{"compound": "rhombohedral Bi2Se3", "space_group": "R-3m, no. 166", "system": "Ge incorporated on the Se sublattice (Ge(Se)), Wyckoff position 6c, coordinated by 3 Bi at an average distance of 2.85 Å", "method": "DD-RSH-CAM", "remark": "this charge state isn't settled", "shortest Ge–Bi bond length, q = -2 [angstrom]": 2.85, "Ge off-site displacement, q = -2 [angstrom]": 0.46}